Eu$_2$Se$_3$Tl (Immm, No. 71) | r2SCAN+rVV10 | magnetisation μ$_{0M}$ 0.89 T | DOS spin polarization at E$_F$ 86 %
In$_2$CeTlCl$_6$ (R3) | r2SCAN+U | magnetisation μ$_{0M}$ 0.034 T